First-principles data

r²SCAN+rVV10 gives Ru(10-10)/Cs2P3(111) (remark: this method failed a lab check: work of separation) a work of separation of 1.66 J/m².